Q: What does hybrid DFT (HSE06) give for Y on Ga's site in CuAu-ordered GaAlAs2 [P-4m2] (an ordered alloy)?
A: The only stable charge state is 0.00 e.

Q: What does DD-RSH-CAM give for a C dopant on a Si site in GeSi3 [P-4m2] (ordered alloy, Wyckoff position 1c coordinated by 4 Si atoms at 2.36 Å on average) (remark: this method missed its lab check)?
A: The only stable charge state is 0.00 e.

Task: estimate the r²SCAN+rVV10 with HSE06 band edges result for a Ga dopant on an Al site in AlSb [F-43m].
Answer: only stable charge state 0.00 e

Q: What does hybrid DFT (HSE06) give for an O dopant on a Se site in hexagonal CdSe?
A: The only stable charge state is 0.00 e.

Task: estimate the r²SCAN+rVV10 with HSE06 band edges result for Er on In's site in zinc-blende InAs [F-43m] (remark: this method missed its lab check).
Answer: only stable charge state 0.00 e

Q: What does hybrid DFT (HSE06) give for a Ga dopant on an As site in monoclinic As2Te3 (at the 4i position with 6 Te nearest neighbours at 2.88 Å on average) (remark: a further charge may be stable; this method missed its lab check)?
A: The only stable charge state is 0.00 e.

Task: estimate the DD-RSH-CAM result for an Al dopant on an In site in zinc blende InP.
Answer: only stable charge state 0.00 e

Task: estimate the DD-RSH-CAM result for a Sc dopant on an Al site in zinc blende AlAs.
Answer: only stable charge state 0.00 e